formula; space group; system; functional; result
β-cobalt; -; -; PBEsol+DMFT; "max. long-lived d moment (PM state) 0.624 μ_B; maximum instantaneous local moment of a d shell 1.579 μ_B"
Ag6Co2TiZr7; I4mm; -; PBEsol+DMFT; "max. long-lived d moment (PM state) 0.584 μ_B; maximum instantaneous local moment of a d shell 1.660 μ_B; QP mass enhancement 1.270"
Co2Pt; I4/mmm; -; PBEsol+DMFT; "max. long-lived d moment (PM state) 1.040 μ_B; maximum instantaneous local moment of a d shell 1.711 μ_B; QP mass enhancement 2.631"
FH4MnO5P; P-1; neutral H vacancy (VH) (site 3 of 4), 24-atom cell; PBEsol+DMFT; "max. long-lived d moment (PM state) 4.865 μ_B; maximum instantaneous local moment of a d shell 4.878 μ_B"
Co2GaIr2Ti2Zn; P-4m2; Zn-site Al (AlZn), 1 in 4; PBEsol+DMFT; "max. long-lived d moment (PM state) 0.565 μ_B; maximum instantaneous local moment of a d shell 1.554 μ_B"
BLaNRh; P4/nmm; (001)-oriented surface, 14.9 Å film; PBEsol+DMFT; "max. long-lived d moment (PM state) 0.000 μ_B; maximum instantaneous local moment of a d shell 1.222 μ_B; QP mass enhancement 1.021"
VMn3Te8; R-3m; -; PBEsol+DMFT; "max. long-lived d moment (PM state) 3.260 μ_B; maximum instantaneous local moment of a d shell 3.463 μ_B"
cubic perovskite BaNbO3; -; -; PBEsol+DMFT; "max. long-lived d moment (PM state) 0.200 μ_B; maximum instantaneous local moment of a d shell 1.489 μ_B"